Simulation summary

Formula & System & Theory & Remark & Result \\
\hline
dissociation of adsorbed SiF₂ into adsorbed SiF and F on Mo(111) & - & rev-vdW-DF2 & not checked against measurements & energy change of the surface reaction, each species adsorbed on its own -0.26 eV \\
Si₀.₅Ge₀.₅(100)-2×1 capped with one F per dimer atom & etch step F(g) → F (on its neighbour Si), with none of the surface's bonds parted (the first reaction of F• near the Ge-Si back bond of (*Si)2(*SiF)GeF), at a site where one Si atom starts bonded to Si at 2.35, Ge at 2.39, Ge at 2.40, Ge at 2.40 Å, 1.22 nm² cell & RPBE//r2SCAN+rVV10 & not checked against measurements; its electronic state is in doubt; one random arrangement of the alloy & E(product) − E(separated reactants) -3.45 eV \\